Simulation summary

crystal & space group & case & functional & result \\
\hline
w-AlN & - & Ti$_\text{Al}$-Hf$_\text{Al}$ complex, charge +1, spin 1/2, about Cs symmetry, nucleus: Al with 4 N at 1.87 to 1.90 Å, 3.17 Å from the atom with the most spin, mean of 2 alike & HSE06 & ²⁷Al quadrupolar coupling constant 2.11 MHz; η$_{EFG}$ 0.87; atomic spin population (Voronoi partitioning) 0.003 electrons; s-orbital spin population in the atom's PAW sphere 0.001 electrons; atomic p spin population ρ$_{p}$ (PAW sphere) 0.001 electrons \\
alpha-Al$_{2}$O$_{3}$ & R$\bar{3}$c, #167 & Co$_\text{i}$ defect, charge +1, spin 1, about S6 symmetry, nucleus: Al with 6 O at 1.84 to 2.01 Å and 1 Co at 2.18 Å, 2.18 Å from the atom with the most spin, mean of 2 alike & PBEsol on HSE06 geometries & ²⁷Al quadrupolar coupling constant -6.07 MHz; atomic spin population (Voronoi partitioning) -0.011 electrons \\